DFT results

VSSe, sheet | hybrid DFT (HSE06) | largest spin moment on one atom 1.154 μB
Pb2TiRuO6 (Fm-3m, No. 225) | DFT (PBE) | volume 12.5 Å³ per atom
TiSi5C6 (P3m1, No. 156) | DFT (PBE) | bulk modulus 201 GPa
o-hafnium(IV) oxide (Pca21, No. 29), ε_biax = +1% in the (001) plane | DFT (PBEsol) | lattice constant a 5.257 Å | lattice constant b 5.048 Å | lattice constant c 4.990 Å | density 10.56 g/cm³ | mean distance to the nearest neighbour 2.061 Å | shortest distance from O to its first shell of neighbours 2.035 Å [experiment: unstrained HfO2 (tetragonal, P42/nmc): density = 10 g/cm³ (high-temperature form)]
Hf2N2O (Cm) | DFT (PBEsol) | volume 11.6 Å³ per atom
HfZrTiN3 (P-3m1, No. 164), ordering with P-3m1 symmetry, 33% of pairs unlike | DFT (PBEsol) | formation energy -1.94 eV per atom
Ca3ZnO4 (P4/mmm, No. 123) | DFT (PBEsol) | mean electron effective mass 0.39 electron masses
ScGaN2 (P3m1, No. 156), at the lattice parameters of ScAlN2 | DFT (PBEsol) | mean distance to the nearest neighbour 1.960 Å | mean distance from the Ga site to its 4 nearest neighbours 1.970 Å